MgCo6Si6 (space group P6/mmm) was studied in SevenNet-l3i5 (machine-learned potential), where its G_Hill equals 82.34 GPa, its Hill Young's modulus E_H equals 216.1 GPa, its elastic tensor component C11 equals 270.6 GPa, its elastic tensor component C12 equals 112.9 GPa, its elastic tensor component C13 equals 129.2 GPa and its elastic tensor component C33 equals 518.8 GPa.